First-principles data

- C2H2 adsorbed on Al3Sc(111) exposing both Al and Sc atoms: detailed balance with unit sticking on RPBE//rev-vdW-DF2 (remark: the same calculation in rev-vdW-DF2 missed its lab check on binding energies) log10(k_des/s⁻¹) at 200 °C -0.9, log10(k_des/s⁻¹) at 300 °C 2.2, log10(k_des/s⁻¹) at 400 °C 4.4
- ferroelectric orthorhombic (Pca2_1) Hf0.5Zr0.5O2(111) sandwiched between short-circuited Mo(111) electrodes, single-domain cation-ordered film of 6 cation layers, sharp interfaces, bcc Mo electrodes strained to the film lattice, P relative to cubic fluorite: HSE06 band edges on the r2SCAN+rVV10 line-up (remark: this method missed its lab check; the electrode is strained by up to 7.2%) EC − EF at the interface that the polarisation points away from 1.31 eV, n-type SBH (polarization into the interface) 1.63 eV, hole Schottky barrier height with polarization pointing away from the interface 4.45 eV, p-type Schottky barrier with polarisation pointing towards the interface 4.14 eV